When alpha′-Ag3In (+1.12% shear strain between [001] and [110]) is calculated with r²SCAN-L, the D(E) averaged from about 0.2 eV below to about 0.2 eV above EF is 0.311 states/eV per atom, the ⟨vF⟩ is 11.98 10⁵ m/s, the E(ε) − E(0) is -0.027 meV/atom and the tangential stress is 0.109 GPa. When In4AlAs3Sb2 (space group R3m) (+0.75% biaxial strain in the (0001) plane) is calculated with GGA-PBEsol, the softest optical mode frequency at q = 0 (negative if unstable) is 26.97 cm-1. When TaAu3 (space group I4/mmm) is calculated with LDA, the D(E) averaged from about 0.2 eV below to about 0.2 eV above EF is 0.369 states/eV per atom and the ⟨vF⟩ is 5.429 10⁵ m/s. We ran PET-OMAD-S (machine-learned potential) on Ta2Ge (space group I4/mcm) and found that its bulk modulus B0 is 196 GPa.